DFT results

When Nd2O2Te (I4/mmm) is calculated with r2SCAN, the Nd c-axis RMS displacement at 298 K is 0.078 angstrom, the root mean square atomic displacement (Nd, ⊥ c, 298 K) is 0.074 angstrom, the O c-axis RMS displacement at 298 K is 0.093 angstrom, the root mean square atomic displacement (O, ⊥ c, 298 K) is 0.076 angstrom, the Te c-axis RMS displacement at 298 K is 0.096 angstrom and the root mean square atomic displacement (Te, ⊥ c, 298 K) is 0.108 angstrom.
When AgPb4O4Cl (P4/n) is calculated with r²SCAN+rVV10, the Ag c-axis RMS displacement at 298 K is 0.133 angstrom, the root mean square atomic displacement (Ag, ⊥ c, 298 K) is 0.140 angstrom, the Pb c-axis RMS displacement at 298 K is 0.120 angstrom, the root mean square atomic displacement (Pb, ⊥ c, 298 K) is 0.118 angstrom, the O c-axis RMS displacement at 298 K is 0.147 angstrom and the root mean square atomic displacement (O, ⊥ c, 298 K) is 0.134 angstrom.
We ran r²SCAN+rVV10 on Rb2KTl3Cl6 (C2/m) and found that its Tl a-axis RMS displacement at 298 K is 0.178 angstrom, its root-mean-square displacement of thallium atoms along b at 298 K is 0.177 angstrom, its Tl c-axis RMS displacement at 298 K is 0.175 angstrom, its Cl a-axis RMS displacement at 298 K is 0.183 angstrom, its root-mean-square displacement of chlorine atoms along b at 298 K is 0.175 angstrom and its Cl c-axis RMS displacement at 298 K is 0.175 angstrom.
We ran r2SCAN on RbO3 (P21/c) and found that its Rb a-axis RMS displacement at 298 K is 0.158 angstrom, its root-mean-square displacement of rubidium atoms along b at 298 K is 0.163 angstrom, its Rb c-axis RMS displacement at 298 K is 0.163 angstrom, its O a-axis RMS displacement at 298 K is 0.194 angstrom, its root-mean-square displacement of oxygen atoms along b at 298 K is 0.198 angstrom and its O c-axis RMS displacement at 298 K is 0.185 angstrom.
We ran r2SCAN on RbNH2SO3 (Pbca) and found that its O a-axis RMS displacement at 298 K is 0.163 angstrom, its root-mean-square displacement of oxygen atoms along b at 298 K is 0.170 angstrom and its O c-axis RMS displacement at 298 K is 0.167 angstrom.
We ran r2SCAN on rhombohedral Lu6UO12 and found that its Lu c-axis RMS displacement at 298 K is 0.065 angstrom, its root mean square atomic displacement (Lu, ⊥ c, 298 K) is 0.069 angstrom, its U c-axis RMS displacement at 298 K is 0.055 angstrom, its root mean square atomic displacement (U, ⊥ c, 298 K) is 0.053 angstrom, its O c-axis RMS displacement at 298 K is 0.078 angstrom and its root mean square atomic displacement (O, ⊥ c, 298 K) is 0.085 angstrom.
When ZrTeSe4 (P2/m) is calculated with r²SCAN+rVV10, the Se a-axis RMS displacement at 298 K is 0.109 angstrom, the root-mean-square displacement of selenium atoms along b at 298 K is 0.095 angstrom and the Se c-axis RMS displacement at 298 K is 0.110 angstrom.
We ran r2SCAN on ZnRu2O6 (P321) and found that its Zn c-axis RMS displacement at 298 K is 0.084 angstrom, its root mean square atomic displacement (Zn, ⊥ c, 298 K) is 0.064 angstrom, its Ru c-axis RMS displacement at 298 K is 0.050 angstrom, its root mean square atomic displacement (Ru, ⊥ c, 298 K) is 0.050 angstrom, its O c-axis RMS displacement at 298 K is 0.070 angstrom and its root mean square atomic displacement (O, ⊥ c, 298 K) is 0.068 angstrom.
We ran r²SCAN+rVV10 on CaAl2Si2-type BaCd2As2 and found that its Ba c-axis RMS displacement at 298 K is 0.100 angstrom, its root mean square atomic displacement (Ba, ⊥ c, 298 K) is 0.097 angstrom, its Cd c-axis RMS displacement at 298 K is 0.109 angstrom, its root mean square atomic displacement (Cd, ⊥ c, 298 K) is 0.110 angstrom, its As c-axis RMS displacement at 298 K is 0.097 angstrom and its root mean square atomic displacement (As, ⊥ c, 298 K) is 0.094 angstrom.
We ran r2SCAN on BaZn2(PO4)2 (P21/c) and found that its Ba a-axis RMS displacement at 298 K is 0.098 angstrom, its root-mean-square displacement of barium atoms along b at 298 K is 0.096 angstrom, its Ba c-axis RMS displacement at 298 K is 0.116 angstrom, its Zn a-axis RMS displacement at 298 K is 0.104 angstrom, its root-mean-square displacement of zinc atoms along b at 298 K is 0.094 angstrom and its Zn c-axis RMS displacement at 298 K is 0.104 angstrom.
We ran r2SCAN on GdY15O24 (C2) and found that its O a-axis RMS displacement at 298 K is 0.075 angstrom, its root-mean-square displacement of oxygen atoms along b at 298 K is 0.075 angstrom and its O c-axis RMS displacement at 298 K is 0.075 angstrom.
We ran r²SCAN+U on Li2MnBr4 (Cmmm) and found that its Br a-axis RMS displacement at 298 K is 0.132 angstrom, its root-mean-square displacement of bromine atoms along b at 298 K is 0.131 angstrom and its Br c-axis RMS displacement at 298 K is 0.129 angstrom.
When Cu2MnGaS4 (I-42m) is calculated with r2SCAN, the S c-axis RMS displacement at 298 K is 0.099 angstrom and the root mean square atomic displacement (S, ⊥ c, 298 K) is 0.099 angstrom.
When MgCo6P4 (P-6m2) is calculated with r2SCAN, the Mg c-axis RMS displacement at 298 K is 0.079 angstrom, the root mean square atomic displacement (Mg, ⊥ c, 298 K) is 0.089 angstrom, the Co c-axis RMS displacement at 298 K is 0.066 angstrom, the root mean square atomic displacement (Co, ⊥ c, 298 K) is 0.060 angstrom, the P c-axis RMS displacement at 298 K is 0.060 angstrom and the root mean square atomic displacement (P, ⊥ c, 298 K) is 0.060 angstrom.
We ran r2SCAN on LiHoS2 (R-3m) and found that its Li c-axis RMS displacement at 298 K is 0.168 angstrom, its root mean square atomic displacement (Li, ⊥ c, 298 K) is 0.201 angstrom, its Ho c-axis RMS displacement at 298 K is 0.102 angstrom, its root mean square atomic displacement (Ho, ⊥ c, 298 K) is 0.078 angstrom, its S c-axis RMS displacement at 298 K is 0.091 angstrom and its root mean square atomic displacement (S, ⊥ c, 298 K) is 0.088 angstrom.
When BaMnGaF7 (C2/c) is calculated with r²SCAN+U, the Ba a-axis RMS displacement at 298 K is 0.099 angstrom, the root-mean-square displacement of barium atoms along b at 298 K is 0.100 angstrom, the Ba c-axis RMS displacement at 298 K is 0.104 angstrom, the Mn a-axis RMS displacement at 298 K is 0.123 angstrom, the root-mean-square displacement of manganese atoms along b at 298 K is 0.096 angstrom and the Mn c-axis RMS displacement at 298 K is 0.091 angstrom.
When CaIn2F8 (C2/m) is calculated with r2SCAN, the Ca a-axis RMS displacement at 298 K is 0.092 angstrom, the root-mean-square displacement of calcium atoms along b at 298 K is 0.115 angstrom, the Ca c-axis RMS displacement at 298 K is 0.091 angstrom, the In a-axis RMS displacement at 298 K is 0.080 angstrom, the root-mean-square displacement of indium atoms along b at 298 K is 0.079 angstrom and the In c-axis RMS displacement at 298 K is 0.104 angstrom.
When CsCN5 (P21/c) is calculated with r2SCAN, the Cs a-axis RMS displacement at 298 K is 0.155 angstrom, the root-mean-square displacement of cesium atoms along b at 298 K is 0.173 angstrom, the Cs c-axis RMS displacement at 298 K is 0.158 angstrom, the C a-axis RMS displacement at 298 K is 0.129 angstrom, the root-mean-square displacement of carbon atoms along b at 298 K is 0.133 angstrom and the C c-axis RMS displacement at 298 K is 0.139 angstrom.
When UMoO5 (Pcca) is calculated with r²SCAN+U, the O a-axis RMS displacement at 298 K is 0.097 angstrom, the root-mean-square displacement of oxygen atoms along b at 298 K is 0.097 angstrom and the O c-axis RMS displacement at 298 K is 0.093 angstrom.
When BiRhO3 (R3c) is calculated with r2SCAN, the Bi c-axis RMS displacement at 298 K is 0.077 angstrom, the root mean square atomic displacement (Bi, ⊥ c, 298 K) is 0.074 angstrom, the Rh c-axis RMS displacement at 298 K is 0.061 angstrom, the root mean square atomic displacement (Rh, ⊥ c, 298 K) is 0.058 angstrom, the O c-axis RMS displacement at 298 K is 0.084 angstrom and the root mean square atomic displacement (O, ⊥ c, 298 K) is 0.079 angstrom.
When Rb2S5 (P212121) is calculated with r²SCAN+rVV10, the Rb a-axis RMS displacement at 298 K is 0.165 angstrom, the root-mean-square displacement of rubidium atoms along b at 298 K is 0.156 angstrom, the Rb c-axis RMS displacement at 298 K is 0.164 angstrom, the S a-axis RMS displacement at 298 K is 0.161 angstrom, the root-mean-square displacement of sulfur atoms along b at 298 K is 0.175 angstrom and the S c-axis RMS displacement at 298 K is 0.174 angstrom.
We ran r2SCAN on β-KSiH3 (Pnma) and found that its H a-axis RMS displacement at 298 K is 0.205 angstrom, its root-mean-square displacement of hydrogen atoms along b at 298 K is 0.209 angstrom and its H c-axis RMS displacement at 298 K is 0.228 angstrom.
We ran r2SCAN on ordered Cd0.5Zn0.5S (Pmc21) and found that its S a-axis RMS displacement at 298 K is 0.103 angstrom, its root-mean-square displacement of sulfur atoms along b at 298 K is 0.102 angstrom and its S c-axis RMS displacement at 298 K is 0.102 angstrom.
We ran r2SCAN on beta-Ge3N4 and found that its Ge c-axis RMS displacement at 298 K is 0.052 angstrom, its root mean square atomic displacement (Ge, ⊥ c, 298 K) is 0.058 angstrom, its N c-axis RMS displacement at 298 K is 0.066 angstrom and its root mean square atomic displacement (N, ⊥ c, 298 K) is 0.077 angstrom.
When MnPtS4 (C2/m) is calculated with r²SCAN+rVV10, the Mn a-axis RMS displacement at 298 K is 0.101 angstrom, the root-mean-square displacement of manganese atoms along b at 298 K is 0.075 angstrom, the Mn c-axis RMS displacement at 298 K is 0.079 angstrom, the Pt a-axis RMS displacement at 298 K is 0.088 angstrom, the root-mean-square displacement of platinum atoms along b at 298 K is 0.060 angstrom and the Pt c-axis RMS displacement at 298 K is 0.068 angstrom.
We ran r²SCAN+U on NaSrFeF6 (P212121) and found that its Fe a-axis RMS displacement at 298 K is 0.106 angstrom, its root-mean-square displacement of iron atoms along b at 298 K is 0.106 angstrom, its Fe c-axis RMS displacement at 298 K is 0.102 angstrom, its F a-axis RMS displacement at 298 K is 0.150 angstrom, its root-mean-square displacement of fluorine atoms along b at 298 K is 0.151 angstrom and its F c-axis RMS displacement at 298 K is 0.145 angstrom.
We ran r2SCAN on SrSnS3 (Pnma) and found that its S a-axis RMS displacement at 298 K is 0.097 angstrom, its root-mean-square displacement of sulfur atoms along b at 298 K is 0.091 angstrom and its S c-axis RMS displacement at 298 K is 0.093 angstrom.
When Y3FeO6 (Cmc21) is calculated with r²SCAN+U, the Y a-axis RMS displacement at 298 K is 0.065 angstrom, the root-mean-square displacement of yttrium atoms along b at 298 K is 0.067 angstrom, the Y c-axis RMS displacement at 298 K is 0.063 angstrom, the Fe a-axis RMS displacement at 298 K is 0.077 angstrom, the root-mean-square displacement of iron atoms along b at 298 K is 0.070 angstrom and the Fe c-axis RMS displacement at 298 K is 0.058 angstrom.
When Cu2OCl2 (Fddd) is calculated with r2SCAN, the Cu a-axis RMS displacement at 298 K is 0.122 angstrom, the root-mean-square displacement of copper atoms along b at 298 K is 0.106 angstrom, the Cu c-axis RMS displacement at 298 K is 0.103 angstrom, the O a-axis RMS displacement at 298 K is 0.119 angstrom, the root-mean-square displacement of oxygen atoms along b at 298 K is 0.102 angstrom and the O c-axis RMS displacement at 298 K is 0.101 angstrom.
We ran r2SCAN on LiSr3OsO6 (R-3c) and found that its O c-axis RMS displacement at 298 K is 0.090 angstrom and its root mean square atomic displacement (O, ⊥ c, 298 K) is 0.089 angstrom.
When LiAsF6·H2O (Imma) is calculated with r2SCAN, the As a-axis RMS displacement at 298 K is 0.111 angstrom, the root-mean-square displacement of arsenic atoms along b at 298 K is 0.103 angstrom, the As c-axis RMS displacement at 298 K is 0.110 angstrom, the O a-axis RMS displacement at 298 K is 0.124 angstrom, the root-mean-square displacement of oxygen atoms along b at 298 K is 0.130 angstrom and the O c-axis RMS displacement at 298 K is 0.147 angstrom.
When Ba4Ir3O10 (P21/c) is calculated with r2SCAN, the Ba a-axis RMS displacement at 298 K is 0.080 angstrom, the root-mean-square displacement of barium atoms along b at 298 K is 0.111 angstrom, the Ba c-axis RMS displacement at 298 K is 0.091 angstrom, the Ir a-axis RMS displacement at 298 K is 0.064 angstrom, the root-mean-square displacement of iridium atoms along b at 298 K is 0.063 angstrom and the Ir c-axis RMS displacement at 298 K is 0.065 angstrom.